We ran r²SCAN on CuAlI4 [I-4] and found that its ε(0) is 5.2.
When HfO8PbZr2 [I-42m] (at 10 GPa) is calculated with r²SCAN, the ε(0) is 43.8.
When O4TaY [Cmc2_1] is calculated with GGA-PBEsol, the ε(0) is 28.7.
When rhombohedral O3PbZr [R3m] is calculated with r²SCAN (remark: doubtful: two programs disagree under PBEsol), the ε(0) is 41.5. Experiment gives O3PbZr (Pbam) a static permittivity of 200.
When LaRb2Te4Y [P2/m] is calculated with r2SCAN+D3(BJ)-ATM, the ε(0) is 11.4.
When BrH4IRb6 [C2/m] is calculated with r²SCAN, the ε(0) is 7.1.
When At2Cl2Cs2Pb [I4/mmm] (+1% uniaxial strain along [110]) is calculated with GGA-PBEsol, the ε(0) is 11.7.
When AlGa2P2Sb [Cm] is calculated with r²SCAN (remark: doubtful), the ε(0) is 12.1.
We ran GGA-PBEsol on Al3As2Sb [P3m1] (remark: doubtful) and found that its ε(0) is 12.4.
We ran GGA-PBEsol on CaF6Ti [C2/m] and found that its ε(0) is 6.5.
When Li2SnN2 [P-3m1] is calculated with GGA-PBEsol, the ε(0) is 16.9.
We ran r2SCAN+D3(BJ)-ATM on Cd2GeO4 [I-42m] and found that its ε(0) is 7.9.
We ran r²SCAN on BaFNaTe [P4/nmm] and found that its ε(0) is 10.4.
We ran r2SCAN+D3(BJ) on AgGaO4Sn [I-4] (on the lattice of AgScSnO4) (remark: doubtful) and found that its ε(0) is 8.7.
We ran GGA-PBEsol on H4SY2 [R-3m] (remark: doubtful) and found that its ε(0) is 17.0.
When BrF4I3Rb4 [Amm2] (+0.5% uniaxial strain along [001]) is calculated with r²SCAN, the ε(0) is 8.6.
When La4O12Ti3 [R-3] is calculated with r²SCAN, the ε(0) is 58.5.
We ran GGA-PBEsol on Rb2TiCl6 [R-3] (on the lattice of Rb2ZrCl6) and found that its ε(0) is 9.9.
When Mo3O12W [Cm] (+2.4% biaxial strain in the (001) plane, other dimensions held) is calculated with GGA-PBEsol, the ε(0) is 13.7.
We ran r²SCAN on rhombohedral double perovskite Ba2BiO6Sb (-2% biaxial strain in the (0001) plane) and found that its ε(0) is 30.7.
We ran r2SCAN+D3(BJ) on Na3O4Re [I-42m] and found that its ε(0) is 7.7.
We ran GGA-PBEsol on Ca3TaN3 [Cmcm] (remark: doubtful) and found that its ε(0) is 20.5.
We ran GGA-PBEsol on BaF6Sn [R-3m] and found that its ε(0) is 10.4.
We ran GGA-PBEsol on Cl2F2InK [P4/mmm] and found that its ε(0) is 11.5.
We ran GGA-PBEsol on CsLiPtF6 [P312] (on the lattice of RbLiPtF6) and found that its ε(0) is 5.0.
We ran GGA-PBEsol on CaClO2Sb [P2_1/m] (-2% biaxial strain in the (001) plane) and found that its ε(0) is 12.0.
We ran r²SCAN on CdK2S4Sn [C2] (+1.6% uniaxial strain along [010], other dimensions held) and found that its ε(0) is 8.8.
When SrC2-II [C2/c] is calculated with GGA-PBEsol, the ε(0) is 9.0.
When Ga2MgSe4 [I-42m] is calculated with GGA-PBEsol (remark: doubtful), the ε(0) is 10.1.
When orthorhombic-I O2Zr is calculated with GGA-PBEsol, the ε(0) is 25.0. In the lab, O2Zr (phase not stated) shows a static permittivity of 25.
We ran GGA-PBEsol on F4HgSr [P4/mmm] and found that its ε(0) is 9.3.
When Ca2GeO10PbZr2 [P1] is calculated with GGA-PBEsol, the ε(0) is 18.0.